Compound; Symmetry; Case; Functional; Vacuum work function [eV]
(010)-oriented Hf2O surface; Pnnm; 8.5 Å thick; DFT (PBEsol); 4.00
Sc3Zr; P-6m2; (11-20) surface, 4.9 Å film; DFT-LDA; 3.22
(110)-oriented V8Ir surface; I4/mmm; 18.8 Å thick; r2SCAN meta-GGA; 4.85
(11-20)-oriented SrMg2Rh surface; R3m; 11.5 Å thick; DFT-LDA; 3.32